Computed values

When Ti on Hf's site next to Zr on Hf's site in HfO2 (Pca21) (charge +1, spin 1/2, about C1 symmetry, nucleus: Hf with 7 O at 2.03 to 2.26 Å, 2.26 Å from the atom with the most spin) is calculated with DD-PBE0 on HSE06 geometries (remark: hardly checked against measurements for such a metal; a lower, rearranged state exists; the electron may be partly the host's own; the isotropic part lacks core polarization), the isotropic ¹⁷⁷Hf hyperfine coupling a is -8.99 MHz and the axial ¹⁷⁷Hf hyperfine coupling b (A∥ = a + 2b) is 0.31 MHz. We ran DD-PBE0 on HSE06 geometries on a missing zirconium atom neighboring tungsten substituting for hafnium in HfZrO4 (Pc, no. 7) (polar orthorhombic phase, Hf and Zr in alternate (001) planes, charge -1, spin 1/2, about C1 symmetry, nucleus: Hf with 7 O at 2.01 to 2.29 Å, 4.18 Å from the atom with the most spin) (remark: this charge is never the stable one; the isotropic part lacks core polarization) and found that its isotropic ¹⁷⁷Hf hyperfine coupling a is 18.2 MHz and its axial ¹⁷⁷Hf hyperfine coupling b (A∥ = a + 2b) is 2.99 MHz.